Computed values

formula & space group & system & functional & remark & net magnetic moment μ [μB/atom] \\
\hline
Fe₇Pd₉ & I4/mmm, tetragonal & -0.5% equibiaxial strain in (110) & DFT (r2SCAN) & not the ground state & 0.28 \\